Simulation summary

With r2SCAN+D3(BJ)-ATM, we obtain for the (001) surface of LaBiO4 (C2/c) (6.2 Å film) a γ_surf of 1.17 J/m2.

Calculations on Bi replacing Sc (Bi_Sc) in orthorhombic NbSc2LiN4 (Fmm2) (1 in 8) with mBEEF yield a calculated largest spacing between adjacent energy levels near the Fermi level of 1.372 eV and a calculated occupied-unoccupied gap of 1.372 eV.

With PBEsol, we obtain for hexagonal PdSrTe (P-6m2) (remark: without LO-TO splitting) a highest phonon wavenumber at q = 0 (without LO–TO splitting) of 165 cm^-1.

With PBEsol, we obtain for the (0 1 0) face of orthorhombic Rh2Ta (Cmmm) (11.9 Å film) a γ_surf of 2.95 J/m2.

Calculations on a neutral missing Pd atom (v_Pd) in hexagonal Al9Pd2Ba (P6/mmm) (24-atom cell) with vdW-DF3-opt1 yield a near-Fermi-level density of states (DOS, window half-width ≈ 0.4 eV) of 0.339 states/eV per atom.

With r2SCAN, we obtain for the (1 1 0) face of tetragonal Fe4MoV5 (P4/mmm) (4.1 Å film) (remark: doubtful) a γ_surf of 2.41 J/m2.

Calculations on tetragonal CuNiRu2 (P4/mmm) with PBEsol yield a Debye temperature Θ_D from the average sound velocity of 423.3 K.

With PBEsol+D3(BJ), we obtain for the (0001) face of α-quartz SiO2 (9.1 Å film) an E_vac − E_CBM of 4.53 eV. In experiments on SiO2 (amorphous), the electron affinity is 0.9 eV (300 K, approximate).

Calculations on P substituting for N (next to 3 Ca and 3 Zr) in Ca4Zr3TaN8 (R-3m) (1 in 16) with HSE06 yield a ΔE_sub of 2.82 eV.

Calculations on the (100) surface of In2GaAlTe4 (C2) (7.0 Å film) with WC yield a calculated energy band gap of 1.33 eV.

With r2SCAN, we obtain for the (11-20) face of trigonal BaSi2 (10.1 Å film) a γ_surf of 0.48 J/m2.

Calculations on the (1 0 0) face of tetragonal PbSr4S5 (I4/mmm) (4.2 Å film) with HISS yield an IP of 5.33 eV.

With optB88-vdW, we obtain for a neutral Se vacancy (site 1 of 8) in TiSnPt2Se8 (P3m1) (36-atom cell) a near-Fermi-level density of states (DOS, window half-width ≈ 0.4 eV) of 0.305 states/eV per atom.

Calculations on In replacing Ga (In_Ga) (site 1 of 2) in tetragonal AlGa3Sb4 (P-4m2) (1 in 12) with HSE06 yield a ΔE_sub of 0.17 eV.

Calculations on a (001) film of FeAs (about 9 Å thick, with P for the outermost As) with r2SCAN (remark: doubtful) yield a work function of 4.93 eV.

Calculations on Pd replacing Pt (Pd_Pt) (next to 4 Cu and 8 Pt) in tetragonal CuPt6W (P4/mmm) (1 in 24) with r2SCAN+rVV10 yield a ΔE_sub of 0.04 eV.

With LDA, we obtain for I replacing Se (I_Se) (site 4 of 7) in trigonal W3NbSe7Te (P3m1) (1 in 21) (remark: doubtful: it includes the strain energy of another functional's geometry) a ΔE_sub of -0.21 eV.

Calculations on cubic WCoCa2O6 (Fm-3m) with r2SCAN yield a magnetic moment of 0.30 μB per atom.

Calculations on the (1 0 0) face of tetragonal AlPd2 (I4/mmm) (13.2 Å film) with PBEsol yield a γ_surf of 2.11 J/m2.

Calculations on a neutral Se-on-S antisite in Cd2SSe (I-42d) (40-atom cell, from the pure elements) with r2SCAN+D4 yield a defect formation enthalpy ΔH_f of 0.24 eV.

With r2SCAN+rVV10, we obtain for Ni replacing Nb (Ni_Nb) in 1T-NbSe2 (1 in 9) a ΔE_sub of 2.40 eV.

With r2SCAN, we obtain for monoclinic Ga4P2NSb (Cm) an a of 6.575 Å, a b-axis lattice constant of 3.806 Å, a unit-cell parameter c of 12.71 Å, a mass density of 4.978 g/cc, a mean nearest-neighbour distance of 2.244 Å and an average distance from N to its 4 nearest neighbors of 2.170 Å.

With HISS, we obtain for Ti replacing Sc (Ti_Sc) (6-fold site) in cubic IrSc2 (Fd-3m) (1 in 16) a near-Fermi-level density of states (DOS, window half-width ≈ 0.4 eV) of 0.681 states/eV per atom.

With r2SCAN, we obtain for the (010) surface of HfZr2TiN4 (C2/m) (4.7 Å film) a work function of 3.16 eV.

With MACE-MPA-0 (machine-learned potential), we obtain for the (0001) face of rhombohedral Pt3MnSb8 (R-3) (3.7 Å film) (remark: not the ground state) a γ_surf of 0.49 J/m2.

With r2SCAN+SOC, we obtain for monoclinic Sn2Ga2In3 (C2/m) a formation enthalpy of 0.11 eV/atom.

Calculations on the (0 1 0) face of monoclinic Pb4MgS4Se (C2/m) (8.2 Å film) with HSE06 yield a mean nearest-neighbour distance of 2.618 Å, a separation of the film's two opposite outermost atomic planes of 6.605 Å and a min. internuclear distance of 2.466 Å.

Calculations on Y2NiGe2 (C2/m) with PET-OMat-S (machine-learned potential) yield an atomic volume of 19.9 Å3/atom.

Calculations on a (001) film of Sr2SbBr (about 10 Å thick ({100} on the underlying cubic axes), with As for the outermost Sb) with WC yield an IP of 3.49 eV.

Calculations on monoclinic V3ScLuO8 (Cm) with vdW-DF yield a magnetic moment of 0.38 μB per atom.

Calculations on Mg3Al13 (Amm2) with r2SCAN+rVV10 yield a near-Fermi-level density of states (DOS, window half-width ≈ 0.4 eV) of 0.324 states/eV per atom.

With HSE06, we obtain for neutral Zn on the Cd site (Zn_Cd) in orthorhombic Zn2HgCdTe4 (Pmm2) (32-atom cell, from the pure elements) (remark: doubtful: it includes the strain energy of another functional's geometry) a defect formation enthalpy ΔH_f of -0.05 eV.